PBEsol ΔSCF on r²SCAN+rVV10 geometries run on clean Pt(111) surface, surface Pt atom (bonded to H and 9 Pt; level with the adsorbate-free surface's top heavy atom; one of 2 alike) beside reacted SiHMe3 (split into C3H9Si (on Pt) and H (on Pt)), adsorbed at an areal density of 0.94/nm² (remark: its lab check passed, but had no case like this; other products may be lower) finished: EB(Pt 4f7/2) (EF = 0, calibrated to one experimental line) = 70.85 eV, EB(Pt 4f7/2) − EB(substrate Pt 4f7/2) = -0.21 eV